Computed values

r2SCAN+rVV10 predicts that triclinic Ag4ZnS3 (P1) has a volume of 19.6 A^3/atom.